Crystal	Space group	Case	Functional	Remark	Result
Ba2ScBiSn2O9	#65	-	BLYP	doubtful: it includes the strain energy of another functional's geometry	formation energy -2.17 eV/atom
ScHfAu4	#12	sheared by +3% between the [001] and [010] axes	DFT (r2SCAN)	-	density of states within about 0.2 eV of the Fermi level 0.199 states/eV per atom; energy relative to the unstrained cell 5.348 meV/atom; shear stress 3.116 GPa
Sr4Au3Sb	#139	+2% biaxial (001) strain at constant perpendicular cell length	PET-OMAD-S (machine-learned potential)	-	energy relative to the unstrained cell 6.662 meV/atom; mean in-plane stress, positive in tension 1.847 GPa
CuFePb	P4/nmm	-	DFT (PBEsol)	-	elastic constant C13 64.55 GPa; elastic constant C33 124.3 GPa; elastic constant C44 45.80 GPa; largest spin moment on one atom 2.386 μB; orbital moment of the most magnetic element 0.061 μB; Poisson's ratio (Hill average) 0.329
VTiNbS6	#8	-0.75% strain applied along the [010] axis	r2SCAN+D3(BJ)	-	density of states within about 0.2 eV of the Fermi level 0.189 states/eV per atom; spin polarisation near the Fermi level 57.21 %; largest spin moment on one atom 1.234 μB
Ga3Al2P4Sb	Imm2	-	DFT (PBEsol)	without LO-TO splitting	highest zone-center phonon 437 cm-1
YAlPAs	Cm	on the lattice of SbAlPAs	hybrid DFT (HSE06)	-	onset of strong absorption (10 per μm) 1.908 eV; reflectance at 589 nm 36.34 %; refractive index at 589 nm 3.878; extinction coefficient at 589 nm 0.756; refractive index at 193 nm 1.534; extinction coefficient at 193 nm 2.273
In3Al2BAs6	#156	-	MACE-MPA-0 (machine-learned potential)	-	shear modulus (Hill average) 23.56 GPa; Young's modulus (Hill average) 62.88 GPa; elastic constant C11 102.2 GPa; elastic constant C12 50.65 GPa; elastic constant C13 37.33 GPa; elastic constant C33 114.7 GPa